{"compound": "ThMnCoP2", "space_group": "I4/mmm, no. 139", "system": "double counting: fixed, kelvin: 600", "method": "PBEsol+DMFT at 600 K with a fixed double counting, paramagnetic", "DMFT gap in the paramagnetic phase [eV]": 0.0, "largest long-time local moment (z component, paramagnetic DMFT) [Bohr magnetons]": 3.1, "largest equal-time local moment along one axis in DMFT [Bohr magnetons]": 3.34}
{"compound": "D03 FeCo3", "system": "double counting: fixed, kelvin: 600", "method": "PBEsol+DMFT at 600 K with a fixed double counting, paramagnetic", "DMFT gap in the paramagnetic phase [eV]": 0.0, "largest long-time local moment (z component, paramagnetic DMFT) [Bohr magnetons]": 2.3, "largest equal-time local moment along one axis in DMFT [Bohr magnetons]": 2.63}
{"compound": "SrMn2O4", "space_group": "C2221, no. 20", "system": "double counting: following, kelvin: 600", "method": "PBEsol+DMFT at 600 K, paramagnetic", "DMFT gap in the paramagnetic phase [eV]": 1.9, "largest long-time local moment (z component, paramagnetic DMFT) [Bohr magnetons]": 3.9, "largest equal-time local moment along one axis in DMFT [Bohr magnetons]": 3.98}
{"compound": "MnHF", "space_group": "Pmn21, no. 31", "system": "double counting: following, kelvin: 600", "method": "PBEsol+DMFT at 600 K, paramagnetic", "DMFT gap in the paramagnetic phase [eV]": 2.6, "largest long-time local moment (z component, paramagnetic DMFT) [Bohr magnetons]": 4.8, "largest equal-time local moment along one axis in DMFT [Bohr magnetons]": 4.81}